Computed values

According to spin-polarised G₀W₀@r2SCAN+U, Ta2VO6 (P42/mnm) (start: r²SCAN+U) has a margin from the conduction edge up to the lowest empty d level by G0W0 from r2SCAN+U of 0.00 eV.
According to r2SCAN, Lu4Zr2MnCo9Si2 (No. 164) has a formation energy of -0.35 eV per atom.
At the r2SCAN+rVV10 level, Al2Te3 (Cc) (no spin) shows a volume of 31.9 Å³ per atom.
At the r2SCAN+rVV10 level, MgGa2As2 (R-3m) shows a formation energy of -0.42 eV per atom.
At the r2SCAN level, TiCrMnC (P4/nmm) shows a bulk modulus of 117 GPa.
At the r2SCAN level, B3AsO6 (No. 146) shows a shear modulus of 27 GPa and a Young's modulus of 61 GPa.
According to r2SCAN, CuNbO4 (No. 14) has a formation energy of -1.88 eV per atom.
According to the relaxation of a second structure type (r2SCAN), NaHgAs (No. 129) has a calculated change of the functional's gap to the half-Heusler form of 0.00 eV and a change of volume to the half-Heusler form of -1.1 %.
At the r2SCAN level, BaZnSbTe4 (No. 64) shows a density of 5.20 g/cm³, an energy above competing phases of 66 meV/atom and a cohesive energy of 2.92 eV/atom.
At the r2SCAN+DMFT at 600 K with a fixed double counting, paramagnetic level, V2SnC MAX phase (double counting: fixed, bands: r2scan, kelvin: 600) shows a paramagnet's gap by DMFT of 0.0 eV, a mass enhancement by DMFT of 1.24, an electronic heat capacity coefficient γ by DMFT, per formula unit of 7.0 mJ/(mol K²), a paramagnet's largest lasting local moment along one axis by DMFT of 0.18 μB and a largest instantaneous local moment along one axis by DMFT of 1.79 μB.
At the r2SCAN+rVV10 level, CrTaMo4Te6 (No. 6) shows a net magnetic moment of 0.00 μB per atom.
At the r2SCAN+rVV10 level, Ru2P2Se (No. 60) shows a volume of 15.8 Å³ per atom.